Simulation summary

methyl-functionalized amorphous SiO2 (model of SiOCH) with 2.8 Si-CH3/nm² and 1.4 OH/nm², reaction OH* + CF3C2H4SH → C3H4F3S* + H2O, cell footprint 1.45 nm², gas pressure set to 10 Pa | transition-state theory on HSE06-D3(BJ)//r²SCAN+rVV10 (remark: r2SCAN+rVV10 missed its lab check on sticking probabilities; one patch of a glass that a learned potential made; the slab may have a lower form) | common logarithm of the net per-site reaction rate in s⁻¹ at 150 °C, competition from other reactions ignored: -13.2 | common logarithm of the net per-site reaction rate in s⁻¹ at 250 °C, competition from other reactions ignored: -10.9 | common logarithm of the net per-site reaction rate in s⁻¹ at 350 °C, competition from other reactions ignored: -9.4 | common logarithm of the net per-site reaction rate in s⁻¹ at 450 °C, competition from other reactions ignored: -8.3